First-principles data

bare (110) face of tungsten, reaction [C4H4S]* + Mo(CO)6 → [C4H4S]Mo(CO)5* + CO at a full inhibitor layer of thiophene (bound by thiophene → C4H4S*; 2.7 per nm²), 1.48 nm² periodic slab model
functional: r2SCAN+rVV10
remark: not checked against measurements; the top may be a constrained point on the way into the layer
transition-state energy referenced to the reactants at infinite separation: 0.11 eV

clean (100)-oriented TiN surface, reaction [C5H7O2]* + Zr(NMe2)4 → NMe2* + [C5H7O2]Zr(NMe2)3* (Zr(NMe2)4 = tetrakis(dimethylamido)zirconium) at a full inhibitor layer of acetylacetone (enol) (bound by Hacac → C5H7O2* + ½ H2; 3.4 per nm²), less one molecule per cell,, 1.78 nm² periodic slab model
functional: rev-vdW-DF2//r2SCAN+rVV10
remark: not checked against measurements
transition-state energy referenced to the reactants at infinite separation: 1.15 eV
activation barrier from the adsorbed state: 1.63 eV

model SiOCH: methylated a-SiO2, 2.8 Si-CH3 nm⁻², 1.4 OH nm⁻², reaction [C4H10O3P]* + Ru(tmm)(CO)3 → [C4H10O3P]Ru(tmm)(CO)2* + CO (Ru(tmm)(CO)3 = tricarbonyl(trimethylenemethane)ruthenium) at a full inhibitor layer of butylphosphonic acid (bound by BuPO3H2 + OH* → PC4H10O3* + H2O; 0.7 per nm²), 1.45 nm² periodic slab model
functional: rev-vdW-DF2//r2SCAN+rVV10
remark: not checked against measurements; an unconfirmed saddle; one patch of a glass that a learned potential made; the slab may have a lower form
transition-state energy referenced to the reactants at infinite separation: 1.32 eV
activation barrier from the adsorbed state: 1.83 eV

hydroxylated m-ZrO2(-111) with 4.5 bridging OH/nm², reaction Ru(tmm)(CO)3 → Ru(tmm)(CO)2* + CO (Ru(tmm)(CO)3 = tricarbonyl(trimethylenemethane)ruthenium) at a full inhibitor layer of trimethoxy(propyl)silane (bound by Si(nPr)(OMe)3 + H* → SiC5H13O2* + CH4O; 2.3 per nm²), less one molecule per cell,, 1.33 nm² periodic slab model
functional: optB88-vdW//r2SCAN+rVV10
remark: not checked against measurements
transition-state energy referenced to the reactants at infinite separation: 0.57 eV
activation barrier from the adsorbed state: 1.80 eV
change in transition-state energy due to the inhibitor (inhibited − uninhibited, most favorable site on each): -0.06 eV
adsorbed-product state energy with respect to the isolated reactants: 0.59 eV
ΔE_rxn (separated reactants → separated products): 0.59 eV

OH-terminated amorphous Al2O3 (7.2 OH nm⁻²), reaction O-H* + MoCl5 → O-MoCl4* + HCl at a full inhibitor layer of ethanol (bound by EtOH + OH* → C2H5O* + H2O; 5.4 per nm²), less one molecule per cell,, 1.11 nm² periodic slab model
functional: r2SCAN+rVV10
remark: not checked against measurements; from a constrained structure, not a true saddle; one patch of a glass that a learned potential made; the slab has a lower form
transition-state energy referenced to the reactants at infinite separation: 0.84 eV
activation barrier from the adsorbed state: 1.78 eV
change in transition-state energy due to the inhibitor (inhibited − uninhibited, most favorable site on each): 2.16 eV

amorphous Si3N4 with 4.3 NH2 and 4.3 NH per 100 Å² of surface, reaction N-H* + HfCp(NMe2)3 → N-Hf(C5H5)(NMe2)2* + HNMe2 (HfCp(NMe2)3 = (cyclopentadienyl)tris(dimethylamido)hafnium) at a full inhibitor layer of 1,2,4-triazole (bound by triazole + NH2* → C2H2N3* + NH3; 3.4 per nm²), 1.16 nm² periodic slab model
functional: HSE06-D3(BJ)//r2SCAN+rVV10
remark: not checked against measurements; an unconfirmed saddle; its edge-sharing tetrahedra may be unusually reactive; one patch of a glass that a learned potential made; the slab has a lower form
transition-state energy referenced to the reactants at infinite separation: -0.16 eV
activation barrier from the adsorbed state: 0.65 eV
change in transition-state energy due to the inhibitor (inhibited − uninhibited, most favorable site on each): 0.43 eV

bare (0001) face of ruthenium, reaction Hf(NEtMe)4 → C12H31HfN4* + H* (by C-H scission; Hf(NEtMe)4 = tetrakis(ethylmethylamido)hafnium) at a full inhibitor layer of 3-hexyne (bound by hexyne → C6H9* + ½ H2; 3.2 per nm²), 1.57 nm² periodic slab model
functional: r2SCAN+rVV10
remark: not checked against measurements
transition-state energy referenced to the reactants at infinite separation: 1.15 eV
activation barrier from the adsorbed state: 2.00 eV
change in transition-state energy due to the inhibitor (inhibited − uninhibited, most favorable site on each): 4.60 eV
adsorbed-product state energy with respect to the isolated reactants: 0.45 eV

otherwise clean GaN(11-20), reaction H2(g) + CH3* → H* + CH4(g) (exchange with a surface group; the molecule's H atom bonds to the surface group's C atom, and the rest of the molecule stays on the surface) at a surface Ga atom, a neighbouring N bears H, 1.14 nm² cell
functional: rev-vdW-DF2//r2SCAN+rVV10
remark: not checked against measurements
apparent barrier referenced to separated reactants: 1.10 eV
reverse barrier from the adsorbed products: 1.11 eV

bare (110) face of molybdenum, reaction [C4H9O3P]H* + Mo(NtBu)2(NMe2)2 → [C4H9O3P]Mo(NtBu)2(NMe2)* + HNMe2 (Mo(NtBu)2(NMe2)2 = bis(tert-butylimido)bis(dimethylamido)molybdenum) at a full inhibitor layer of butylphosphonic acid (bound by BuPO3H2 → PC4H10O3* + ½ H2; 5.9 per nm²), 1.54 nm² periodic slab model
functional: r2SCAN+rVV10
remark: not checked against measurements; from a constrained structure, not a true saddle
transition-state energy referenced to the reactants at infinite separation: 5.84 eV
activation barrier from the adsorbed state: 6.46 eV

bare (0001) face of cobalt, reaction [C5H7O2]* + MoCl5 → Cl* + [C5H7O2]MoCl4* at a full inhibitor layer of acetylacetone (enol) (bound by Hacac → C5H7O2* + ½ H2; 2.7 per nm²), 1.47 nm² periodic slab model
functional: optB88-vdW//r2SCAN+rVV10
remark: not checked against measurements; from a constrained structure, not a true saddle; the top may be a constrained point on the way into the layer
transition-state energy referenced to the reactants at infinite separation: 0.37 eV

amorphous-phase Zn2SiO4, reaction Si-O + HF → Si-F + H-O of one molecule with one Si-O bond, for cleavage of an individual 1.6 Å Si–O bond chosen for a low-lying transition state, target Si bearing 4 O, departing O shared by 1 Si and 1 Zn, bridging angle 109°
functional: r2SCAN+rVV10
remark: barely checked against measurements; a learned potential made the glass; other bonds change too; probably about 0.2 eV too low, to judge by coupled cluster on molecules; the search is unsure in glasses with a metal; a higher saddle may lie on the way
transition-state energy relative to the gas-phase molecule and pristine glass: -0.63 eV

bare (111) face of copper, reaction Ru(EtCp)2 → C14H17Ru* + H* (by C-H scission; Ru(EtCp)2 = bis(ethylcyclopentadienyl)ruthenium) at a full inhibitor layer of ethanol (bound by EtOH → C2H5O* + ½ H2; 4.7 per nm²), less one molecule per cell,, 1.48 nm² periodic slab model
functional: rev-vdW-DF2//r2SCAN+rVV10
remark: not checked against measurements; an unconfirmed saddle; the inhibitors move aside, over an unknown barrier
transition-state energy referenced to the reactants at infinite separation: 0.97 eV
activation barrier from the adsorbed state: 1.61 eV
change in transition-state energy due to the inhibitor (inhibited − uninhibited, most favorable site on each): 0.63 eV

OH-terminated amorphous HfO2 (6.7 OH nm⁻²), reaction O-[C8H11O2Si]* + Hf(NMe2)4 → O-Hf(NMe2)3* + [C8H11O2Si]NMe2* (Hf(NMe2)4 = tetrakis(dimethylamido)hafnium) at a full inhibitor layer of trimethoxy(phenyl)silane (bound by SiPh(OMe)3 + H* → SiC8H11O2* + CH4O; 2.5 per nm²), 1.19 nm² periodic slab model
functional: rev-vdW-DF2//r2SCAN+rVV10
remark: not checked against measurements; from a constrained structure, not a true saddle; one patch of a glass that a learned potential made
transition-state energy referenced to the reactants at infinite separation: 3.85 eV
activation barrier from the adsorbed state: 4.56 eV

hydrogenated amorphous silicon-carbon alloy (a-SiC:H) with 42 at.% H (model composition Si40C44H60), reaction Si-CH3 + HF → Si-F + CH4 of one molecule with one Si-CH3 bond, at one 1.88 Å bond picked for a low transition state, with the attacked Si bonded to 2 C and 2 Si, and the leaving C to 3 H and 1 Si at angles of 108°, 109° and 114° to the bond
functional: r2SCAN on r2SCAN+rVV10 geometries
remark: barely checked against measurements; the glass is a bond-switching model; probably about 0.2 eV too low, to judge by coupled cluster on molecules
transition-state energy relative to the gas-phase molecule and pristine glass: 1.34 eV
barrier height from the molecule's lowest-energy configuration adjacent to the bond: 1.43 eV

amorphous SiOCN with 11 at.% H (Si40O40N18C10H14 model), reaction Si-O + H2O → Si-OH + H-O of one molecule with one Si-O bond, mean of representative bonds, n = 3
functional: r2SCAN+rVV10
remark: barely checked against measurements; the glass is a bond-switching model; probably about 0.2 eV too low, to judge by coupled cluster on molecules; at some sites the attacked bond doesn't fully break
transition-state energy relative to the gas-phase molecule and pristine glass: 1.45 eV
barrier height from the molecule's lowest-energy configuration adjacent to the bond: 2.11 eV